1. ZrMn6Ge6 [P6/mmm], (0001) surface, ending in half a plane of Ge over Ge: DFT (r2SCAN) out-of-plane displacement of outer germanium atoms (positive away from the slab centre) 0.06 angstrom
2. Cu3AsSeS3 [Cm], (001) surface, ending in half a plane of SeS over 2 Cu and, on the other side, ending in half a plane of SeS over CuAs: DFT (r2SCAN) average surface energy 0.49 J/m², mean tensile surface stress averaged over in-plane directions 0.6 N/m
3. CaAlB3O7 [Cmme], (201) surface, ending in O over 2 B, half a plane of Ca, 2 O and 2 O, from the bulk band edges: hybrid DFT (HSE06) VBM depth below vacuum 7.50 eV
4. beta-gallia, Be on the Ga site complexed with Zn on the Ga site: PBE0 Eb ((Be_Ga–Zn_Ga)[0] from Be_Ga[0] + Zn_Ga[0], positive means attraction) 0.73 eV, Eb ((Be_Ga–Zn_Ga)[-] from Be_Ga[0] + Zn_Ga[-], positive means attraction) 0.30 eV, Eb ((Be_Ga–Zn_Ga)[2-] from Be_Ga[-] + Zn_Ga[-], positive means attraction) -0.33 eV
5. Sr2Bi2O7 [Imma]: DFT (r2SCAN) formation energy per atom -1.88 eV per atom
6. Co4Zr4Ge7 [I4/mmm], (101) face, terminated by a half layer of Zr2Ge2, with 2 Co beneath: DFT (r2SCAN) out-of-plane displacement of outer zirconium atoms (positive away from the slab centre) -0.16 angstrom, out-of-plane displacement of outer germanium atoms (positive away from the slab centre) -0.03 angstrom
7. V2CoSe4 [C2/m], (001) face, Se-terminated, with a half layer of Co and V beneath: DFT (r2SCAN) computed forbidden gap width at the crystal surface 0.00 eV
8. ordered Hg0.125Cd0.875Te [F-43m], Cd self-interstitial: hybrid DFT (HSE06) (remark: further charges may be stable) (2+/+) double donor level above the valence band 1.24 eV, (2+/+) double donor level below the conduction band 0.04 eV, (+/0) donor level above the valence band 1.28 eV, (+/0) donor level below the conduction band 0.00 eV